Computed values

WSiC$_2$ (P3m1), substitutional vanadium impurity at the W site (site 2 of 2), 1 in 8; DFT (r2SCAN) (remark: doubtful: the cells may differ in a second way, such as a distortion that only some of them made, so their differences needn't come from the stated change); density of states within about 0.4 eV of the Fermi level 0.342 states/eV per atom
ordered GeTe$_{0.25}$S$_{0.75}$, two-dimensional (2D) nanosheet; SCAN (remark: doubtful: it includes the strain energy of another functional's geometry); formation energy -0.12 eV/atom
AlTa (R$\bar{3}$m), (10$\bar{1}$0) face, 4.2 Å film; PET-OMat-S (machine-learned potential); surface energy 1.77 J/m2
Sr$_2$PH (P3m1), (11$\bar{2}$0) face, 6.6 Å film; DFT (PBEsol); surface energy 0.65 J/m2